When an O atom (bonded to 1 Ga and 2 Zn; to 1 In, 1 Ga and 2 Zn without the defect; 3.04 Å from the defect) at an O vacancy holding two H (charge +2; as one H on metal and a hydroxyl; the missing O was bonded to 3 In and 1 Zn; nearest metals Zn at 1.9 Å, In at 2.0 Å, In at 2.3 Å, In at 2.9 Å and Zn at 3.7 Å) in a-In–Ga–Zn–O with cation ratio In:Ga:Zn = 1:1:2 is calculated with DFT-r2SCAN (remark: such values missed their lab check; a learned potential made the glass), the quadrupole coupling C_Q of ¹⁷O is 2.90 MHz and the field-gradient asymmetry η is 0.73.

We ran DFT-r2SCAN on a Ga atom (bonded to 4 O; 2.90 Å from the defect) at an O vacancy holding two H (charge 0; as two H on metals; the missing O was bonded to 2 Ga and 2 Zn; nearest metals Zn at 1.8 Å, Ga at 2.0 Å, Ga at 2.1 Å, Zn at 2.3 Å and Ga at 3.3 Å) in gallium zinc oxide (amorphous, 5 Ga per 1 Zn) (remark: not checked against measurements; a learned potential made the glass; with the core hole its sign may differ) and found that its initial-state Ga 1s binding-energy shift (relative to its element's mean in the defect-free film) is 0.41 eV and its initial-state Ga 1s binding-energy shift (relative to the same atom without the defect) is 0.10 eV.